Simulation summary

Task: estimate the MACE-MPA-0 (machine-learned potential) result for Al6O (space group R-3m) (using the Ga6O cell parameters).
Answer: lowest optical phonon at the zone centre (negative if imaginary) 74.91 cm⁻¹

Q: What does evGW@r2SCAN give for CuGaP2Se6 (space group P-31c)?
A: The theoretical band gap is 1.2 eV.

Q: What does DFT (PBEsol) give for LuV4Cu3O12 (space group Im-3) (remark: doubtful)?
A: The longitudinal speed of sound in a polycrystal is 7.743 km/s, the transverse speed of sound in a polycrystal is 4.168 km/s and the elastic Debye temperature is 655.3 K.

Q: What does DFT (PBEsol) give for Cr2InTaO6 (space group R3)?
A: The energy of formation is -1.9 eV per atom.

Q: What does AM05 give for tetragonal zircon BiVO4 (space group I4_1/amd)?
A: The theoretical smallest direct gap is 2.579 eV.

Q: What does PET-OMAD-S (machine-learned potential) give for MgZr2ScRu2 (space group I4mm)?
A: The volume is 18 Å³ per atom.

Task: estimate the HSE06 hybrid DFT result for Mg2SnCdSe4 (space group C2/m) (+1.5% (010) biaxial strain, out-of-plane dimension fixed).
Answer: theoretical band gap 0.8 eV

Task: estimate the HSE06+BSE result for Ba3Ti2O7 (space group Imm2).
Answer: binding energy of the lowest direct exciton 0.477 eV, energy of the lowest bright exciton 3.269 eV and refractive index at 589 nm with excitons 2.322

Task: estimate the DFT (PBEsol) result for Sc6Bi2SbTe3 (space group C2/m) (-4.5% biaxial strain in the (001) plane).
Answer: density of states within about 0.4 eV of the Fermi level 0.514 states/eV per atom, energy relative to the unstrained cell 28.43 meV/atom and mean in-plane stress, positive in tension -4.106 GPa

Task: estimate the evGW0@r2SCAN result for SbNi2GaO6 (space group R3).
Answer: theoretical smallest direct gap 3.063 eV

Task: estimate the vdW-DF-cx result for In2Bi (space group Fm-3m).
Answer: volume 35 Å³ per atom

Q: What does MS1 give for Ni2SnSb (space group P-6m2) (under biaxial strain of +0.75% in the (11-20) plane)?
A: The theoretical band gap is 0.0 eV.

Q: What does DFT (PBEsol) give for DyCuNiGe2 (space group I-4m2) (-1.5% uniaxial strain along [100])?
A: The volume is 16 Å³ per atom.

Task: estimate the HSE06 hybrid DFT result for Ruddlesden-Popper Ba2ZrO4 (space group I4/mmm) ([001], [100] shear strain component = +4.5%) (remark: doubtful: two programs disagree under PBEsol).
Answer: shortest distance from Ba to its first shell of neighbours 2.625 Å

Task: estimate the HSE06 hybrid DFT result for CoIr2Ni3Si6 (space group P4mm).
Answer: theoretical band gap 0.0 eV

Task: estimate the HSE03 result for Li5HCl4 (space group I4/mmm).
Answer: theoretical band gap 5.6 eV